{"compound": "CaNiSb", "space_group": "F4̄3m", "method": "r2SCAN", "G [GPa]": 26, "modulus of elasticity [GPa]": 69}
{"compound": "(0 0 1)-oriented BaSrCaH₄Br₂ surface", "space_group": "P4/nmm", "method": "r2SCAN", "surface energy per unit area [J m⁻²]": 0.10}